First-principles data

According to r²SCAN, Ag in hcp Ru at the symmetric tilt grain boundary with boundary plane (10-11) and rotation axis [1-210] (substituting on the most compressed Ru site, one solute atom per 0.66 nm²) (remark: this method missed its lab check) has a segregation energy ΔE_seg from a bulk Ru substitutional site (negative if bound) of -0.17 eV.
According to r²SCAN, Mn at the Ru(0001)/TiN(111) coincidence interface with N-terminated TiN (one solute atom per 1.01 nm², matched at 16:13 surface cells, rotated by 13.9°, TiN strained by 0.3% and 0.3%) (remark: not checked against measurements; an idealized interface, with no sites tried inside the TiN) has an impurity segregation energy from substitutional solution in bulk ruthenium, energetically most favourable site (negative if bound) of -1.06 eV.
At the r²SCAN level, Co at the Ru(0001)/Si-terminated 3C-SiC(111) coincidence interface (substituting on the most open Ru site, one solute atom per 0.76 nm², matched at 4:3 surface cells, rotated by 30°, SiC strained by 1.4% and 1.4%) (remark: not checked against measurements; an idealized interface, with no sites tried inside the SiC) shows a segregation energy ΔE_seg from a bulk Ru substitutional site (negative if bound) of -0.26 eV.
According to r²SCAN, Co-segregated Ru(0001)/TaN(0001) coincidence interface, with TaN in the WC prototype and N-terminated (substituting on the most compressed Ru site, one solute atom per 1.01 nm², matched at 16:13 surface cells, rotated by 13.9°, TaN strained by 2.2% and 2.2%) (remark: not checked against measurements; an idealized interface, with no sites tried inside the TaN) has a segregation energy ΔE_seg from a bulk Ru substitutional site (negative if bound) of -0.55 eV.
At the RPBE level, Si at the Ru(0001)/O-terminated α-quartz SiO2(0001) coincidence interface (one solute atom per 0.82 nm², matched at 13:4 surface cells, rotated by 13.9°, SiO2 strained by -0.9% and -0.9%) (remark: not checked against measurements; an idealized interface, with no sites tried inside the SiO2; a lower, rearranged form isn't counted) shows an impurity segregation energy from substitutional solution in bulk ruthenium, energetically most favourable site (negative if bound) of -1.54 eV.
At the r²SCAN level, Mg at the coincidence interface of Ru(0001) with β-Si3N4(0001) (substituting on the most compressed Ru site, one solute atom per 1.58 nm², matched at 25:3 surface cells, rotated by 30°, Si3N4 strained by 2.6% and 2.6%) (remark: not checked against measurements; an idealized interface, with no sites tried inside the Si3N4) shows a segregation energy ΔE_seg from a bulk Ru substitutional site (negative if bound) of -0.59 eV.